{"compound": "Zn3SeTe2(11-20) surface", "space_group": "P3m1", "system": "film 4.3 angstroms in thickness", "method": "PBEsol+D3", "ionization potential (IP) [eV]": 5.54}